Calculated properties

## Zr4GaN2 (P63/mmc), neutral N vacancy
DFT (r2SCAN) results
change of the net moment by a vacancy: 1.26 μB

## Mg(AsF6)2 (P-4m2)
HSE06+D3 results
magnetic moment: 0.0 μB/atom

## t-PtBi₂
r2SCAN+D4 results
magnetic moment: 0.0 μB/atom

## BaMg2O3 (Immm)
hybrid DFT (HSE06) results
calculated least direct gap: 4.93 eV